First-principles data

Q: What does r²SCAN give for B_i^× in laitakarite (Bi4Se2S) (28-atom supercell, elemental reference states) (remark: doubtful: it includes the strain energy of another functional's geometry)?
A: The E_form is 2.7 eV.

Task: estimate the HLE17 result for Pd_P^× in BaPdP (space group P-6m2) (cell size N_atoms = 24) (remark: doubtful).
Answer: electronic DOS in a window of about ±0.4 eV centered on the Fermi energy 0.403 states/eV per atom